compound  symmetry  system  method  remark  result
Mg15Y  P-6m2  Li substituting for Mg (site 5 of 5), 1 in 30  r²SCAN  -  mean density of states in a window of roughly ±0.4 eV centred on EF 0.453 states/eV per atom
Ti6RuSi11  P1, No. 1  middle pair  HSE06  -  mean density of states in a window of roughly ±0.4 eV centred on EF 0.352 states/eV per atom
ZnSc2Ni  P4/mmm  -  PBEsol  -  mean density of states in a window of roughly ±0.4 eV centred on EF 0.711 states/eV per atom
TiVW4N6  Pm, No. 6  substitutional S on the N site (site 4 of 6), sublattice concentration 1/12  r²SCAN  -  mean density of states in a window of roughly ±0.4 eV centred on EF 0.450 states/eV per atom
Au2CuSn3  Cmcm, No. 63  substitutional Pt on the Au site, doped with 25% platinum  LDA  -  mean density of states in a window of roughly ±0.4 eV centred on EF 0.382 states/eV per atom
Ti2AlN  P6_3/mmc, No. 194  substitutional Pb on the Ti site, doped with 2.78% lead  HSE06  -  mean density of states in a window of roughly ±0.4 eV centred on EF 0.315 states/eV per atom
CaRuFeSi2  I-4m2  neutral Ru vacancy, 25-atom cell  LDA  doubtful: the cells may be in different spin or electronic states, so their differences needn't come from the stated change  mean density of states in a window of roughly ±0.4 eV centred on EF 0.820 states/eV per atom
Sr3RuO5  Immm, No. 71  -  r²SCAN  -  mean density of states in a window of roughly ±0.4 eV centred on EF 0.303 states/eV per atom; spin polarisation near the Fermi level -35.43 %; largest local magnetic moment (spin contribution) 0.753 Bohr magnetons
LaIrZn  Pnma, No. 62  -  r²SCAN  -  mean density of states in a window of roughly ±0.4 eV centred on EF 0.490 states/eV per atom
CaRuBi2O8  P2/m, No. 10  substitutional N on the O site (site 1 of 3), sublattice concentration 1/16  vdW-DF2  -  mean density of states in a window of roughly ±0.4 eV centred on EF 0.467 states/eV per atom
Y2Co12P7  P-6, No. 174  substitutional Ta on the Y site (15-fold site), sublattice concentration 1/4  r2SCAN+rVV10  -  mean density of states in a window of roughly ±0.4 eV centred on EF 0.424 states/eV per atom; spin polarisation near the Fermi level 13.20 %; largest local magnetic moment (spin contribution) 1.502 Bohr magnetons
MgYPt6  P4/mmm, No. 123  neutral Pt on the Mg site, 32-atom supercell  r²SCAN  -  mean density of states in a window of roughly ±0.4 eV centred on EF 0.778 states/eV per atom